Simulation summary

[DFT (PBEsol)] Ge2SeTe (R3m): harmonic mean of the directional hole effective masses = 0.093 m_e
[DFT (PBEsol)] TaNbFe2B2 (Amm2), neutral B vacancy (site 1 of 2), 30-atom cell: density of states N(E) averaged over approximately E_F ± 0.4 eV = 0.510 states/eV per atom, spin polarization near E_F = -6.47 %, total magnetization of the cell = 18.47 Bohr magnetons, maximum site-projected spin moment = 2.113 Bohr magnetons
[DFT (PBEsol)] Ca4GeTe4Se (No. 79): harmonic mean of the directional hole effective masses = 0.683 m_e, energy of mixing ΔE_mix (reference states: Ca4GeSe5 and Ca4GeTe5, both in space group I4) = 12.73 meV per atom
[TM] L12 TiAl3 (Pm-3m): density of states N(E) averaged over approximately E_F ± 0.4 eV = 0.532 states/eV per atom
[PET-OMAD-S (machine-learned potential)] Sc2InAlC (No. 123), In-site Sn (Sn_In), 1 in 6: substitution energy E_sub = -0.5 eV
[SevenNet-l3i5 (machine-learned potential)] Hf6AlAs2 (No. 189): G_H = 33.04 GPa, E_VRH = 90.82 GPa, C11 = 158.9 GPa, C12 = 103.4 GPa, C13 = 107.2 GPa, C33 = 135.9 GPa
[PBEsol+D3(BJ)] SrB2C2 (No. 140): theoretical largest gap near E_F = 0.262 eV, theoretical HOMO-LUMO energy gap ΔE_HL = 0.262 eV
[PBEsol+D3(BJ)] GaAl3As4 (I-42m), Cd substituting for Al (site 1 of 2), 1 in 12: theoretical largest gap near E_F = 1.295 eV, theoretical HOMO-LUMO energy gap ΔE_HL = 0.000 eV [experiment: undoped Ga0.25Al0.75As (alloy, F-43m): band gap = 2.0 eV (300 K, indirect, Schottky barrier photoresponse)]
[DFT-LDA] Pb3PdO4 (No. 139): reflectivity at 589 nm = 42.33 %, refractive index at 589 nm = 3.918, extinction coefficient at 589 nm = 1.729, refractive index at 193 nm = 1.206, extinction coefficient at 193 nm = 2.037
[hybrid DFT (HSE06)] ordered NaCl0.8Br0.2(010) surface (No. 12), 8.0 Å film: CBM depth below vacuum = 1.7 eV
[DFT (PBEsol)] TiTaNb2N4 (No. 99), neutral Nb-on-Ti antisite defect (Nb_Ti), 32-atom cell, from the pure elements: defect formation enthalpy ΔH_f = 1.3 eV
[SCAN+rVV10] WPdSi (Pnma) (remark: doubtful: it relaxed to a cell whose proportions differ from the given one's by over 8%): density of states N(E) averaged over approximately E_F ± 0.4 eV = 0.444 states/eV per atom
[revTPSS] Cu2C3S3 (P-1) (remark: doubtful: the average over energy may be far from the value at the Fermi level itself, and can even change the other way): density of states N(E) averaged over approximately E_F ± 0.4 eV = 0.215 states/eV per atom
[hybrid DFT (HSE06)] imiterite (Ag2HgS2), (010) facet, 7.9 Å film: surface formation energy = 0.4 J m-2
[BLYP] Ti5WZn2 (I4/mmm), (100) surface, 11.3 Å film: density of states N(E) averaged over approximately E_F ± 0.2 eV = 1.480 states/eV per atom
[rVV10] ordered TiS0.5Te1.5 (No. 6): density of states N(E) averaged over approximately E_F ± 0.2 eV = 0.432 states/eV per atom, G_H = 17.63 GPa, E_VRH = 44.39 GPa, isotropic Poisson ratio (VRH) = 0.259